Task: estimate the B3LYP-D4/C-PCM with 12 explicit outer waters result for aqueous [Cu(C6H5O3)(H2O)2] (tetrahedral, singlet, ligand bound by 1 carbonyl O and 1 phenolic O; ligand, in any protonation state: maltolate).
Answer: mean bond length from Cu to the ligand's carbonyl O 2.088 Å, mean bond length from Cu to the ligand's phenolic O 2.170 Å, mean bond length from Cu to water 2.179 Å, number of hydrogen bonds donated to the outer waters 4 and number of hydrogen bonds accepted from the outer waters 6